Calculated properties

Hf3CN2 (Immm, no. 71), (011) face, outermost layer N, subsurface Hf and N by r2SCAN -> E_vac − E_F 3.7 eV
hexagonal FeGe, (0001) face, outermost layer 2 Ge, subsurface Fe3Ge by r2SCAN -> E_vac − E_F 4.9 eV
MoB3 (R-3m, no. 166), (01-12) face, outermost layer MoB2, subsurface MoB2 by r2SCAN -> E_vac − E_F 4.8 eV
Ba3YIr2O9 (P63/mmc), (10-11) surface, ending in BaO over Y and Ba2O6 by r2SCAN -> E_vac − E_F 2.1 eV